First-principles data

We ran hybrid DFT (HSE06) on Ga₆AlPSb₆ in No. 44 and found that its calculated E_g (direct) is 0.943 eV.
When SrCaZr3O8 in Cm is calculated with hybrid DFT (HSE06), the ρ is 4.571 g cm⁻³, the average nearest-neighbor distance is 2.120 Å, the lattice parameter along the a axis is 11.55 Å, the b lattice parameter is 6.535 Å, the unit-cell edge length c is 5.451 Å and the angle between the a and c axes of the conventional cell is 110.8 °.
When C₄H₂₄Cl₂N₈NiO₈Te₄ in No. 2 is calculated with revPBE0, the maximum site-projected spin moment is 1.481 Bohr magnetons.
When CrS2 in Fmm2 is calculated with r2SCAN-L (remark: doubtful: it includes the strain energy of another functional's geometry), the ΔH_f is -0.71 eV per atom.
We ran mBEEF on ZrSe₃ in No. 63 (at the lattice parameters of TiSe₃) and found that its calculated energy gap is 0.00 eV. Experimentally, unstrained ZrSe3 (ZrSe3 type, P21/m) has an optical gap of 1.25 eV.
When N in Pa-3 is calculated with r2SCAN+D3(BJ) (remark: doubtful), the average nearest-neighbor distance is 1.106 Å.
We ran N12 on BaCu₂TiS₄ in No. 23 (pressurized to 4.5 GPa) and found that its cell volume per atom is 20.0 Å3/atom.
We ran r2SCANh on Pb₂CdSnS₄ in No. 160 (at the lattice parameters of Pb₂CdSnSe₄) and found that its calculated E_g (direct) is 1.678 eV.